- SnPb4Se5 [I4/mmm], +2% biaxial strain in the (001) plane: PET-OMAD-S (machine-learned potential) average volume per atom 29.1 Å³ per atom